First-principles data

## ordered Ge0.25Si0.75 in No. 115
GGA-PBEsol results
lowest optical-branch frequency at the BZ center (negative for an imaginary mode): 115.6 1/cm